Calculated properties

- Bi2ICl (C2/m): r²SCAN+rVV10 formation energy -0.6 eV/atom
- Ru4Pt4Sb (Pmma): DFT-r2SCAN formation energy -0.1 eV/atom
- monoclinic Al₂Si₄O₉F₄ (C2): DFT-r2SCAN formation energy -3.3 eV/atom
- orthorhombic GdTeS (Cmce): DFT-PBE formation energy -1.5 eV/atom
- BiO2 (I41/amd): r²SCAN+D4 formation energy -0.9 eV/atom
- NaH2F3 (P-1): r²SCAN+rVV10 formation energy -2.2 eV/atom [lab value: NaH2F3 (phase not stated): formation enthalpy = -295.2 kcal/mol (single crystal, 298 K)]
- cubic FeRhGe (F4̄3m): DFT-r2SCAN formation energy -0.2 eV/atom
- orthorhombic Ni₂AlO₂(BO₃) (Pbam): r²SCAN+U formation energy -2.3 eV/atom
- rhombohedral NiIr₃AlSi₃ (R3): DFT-r2SCAN formation energy -0.7 eV/atom
- rhombohedral La₂AsTe (R3̄m), spin-unpolarized: DFT-r2SCAN formation energy -1.9 eV/atom
- tetragonal BiF₅ (I4/m): r²SCAN+rVV10 formation energy -2.0 eV/atom
- trigonal Cu₃MnO₆ (P3̄m1): r²SCAN+U formation energy -1.0 eV/atom